a-HfAl2O5, reaction Hf-O + HBr → Hf-Br + H-O of one molecule with one Hf-O bond, product, typical 2.07 Å bond, attacked Hf [7 O], leaving O [1 Al, 2 Hf, 109° and 114° to the bond] | r²SCAN+rVV10 (remark: a learned potential made the glass; other bonds change too; the molecule splits at another bond first; the attacked bond doesn't fully break) | distance from the attacked Hf to the leaving O 2.32 Å | distance from the attacked Hf to the molecule's Br 2.75 Å | distance from the molecule's Br to the transferred H 2.24 Å | distance from the leaving O to the transferred H 0.98 Å